{"compound": "Np1 Sn3", "space_group": "Pm-3m", "system": "under biaxial strain of +1.5% in the (001) plane", "method": "GGA-PBEsol", "computed VBM–CBM gap [eV]": 0.00, "experimental value": "unstrained Np1 Sn3 (Pm-3m): band gap = 0 eV (a metal, no gap)"}